{"compound": "Li2O", "space_group": "P42/mnm", "system": "(001) surface, 9.2 Å film", "method": "DFT-LDA", "ionization potential [eV]": 5.20}
{"compound": "Hf2NiZnN", "space_group": "P4/nmm", "method": "hybrid DFT (HSE06)", "calculated band-gap energy [eV]": 0.00}
{"compound": "antimony sulfide bromide (SbSBr)", "space_group": "#12", "system": "neutral Br vacancy defect (VBr), 36-atom supercell, referenced to the pure elements", "method": "DFT (r2SCAN)", "remark": "doubtful: it includes the strain energy of another functional's geometry", "formation energy [eV]": 2.33}
{"compound": "Sr2SnSb2", "space_group": "#127", "method": "DFT (r2SCAN)", "DOS near E_F (about ±0.4 eV) [states/eV per atom]": 0.512}